When a neutral Sb atom on Si's site in biaxially strained (−3.0%) clean Si(001)-(2×1) (surface cell area 2.22 nm²) is calculated with RPBE//r2SCAN+rVV10 (remark: r2SCAN+rVV10 missed its lab check; may include the trapping of the dopant's carrier), the segregation energy from layer 9 to the surface layer, negative if favorable is -1.77 eV, the ΔE_seg (L9 → L2), <0 favourable is -0.56 eV, the layer-9-to-layer-3 segregation energy, inter-row position, negative values favour segregation is -0.29 eV, the third-layer segregation energy under a dimer row, referenced to the ninth layer, negative if favourable is -0.23 eV, the segregation energy to the 4th atomic layer from the 9th, between the dimer rows (negative = energetically favored) is -0.29 eV and the segregation energy from layer 9 to layer 4 (beneath a dimer row), negative if favorable is -0.14 eV.
We ran RPBE on V/Au(100) (single adatom) (remark: the same calculation in r2SCAN+rVV10 missed its lab check on metal adatoms) and found that its adatom adsorption energy E_ads (gas-phase atom as zero, negative if bound) is -3.279 eV.